DFT results

* AgAuO·H2O [P1], non-spin-polarized: r²SCAN+rVV10 formation energy per atom -0.6 eV atom⁻¹
* Ir4OS7 [P2/m]: r²SCAN+rVV10 formation energy per atom -0.5 eV atom⁻¹
* VNb2O7 [Cm]: r²SCAN+U+rVV10 formation energy per atom -2.8 eV atom⁻¹
* Mn2FeWO6 [P1]: r²SCAN+U formation energy per atom -2.0 eV atom⁻¹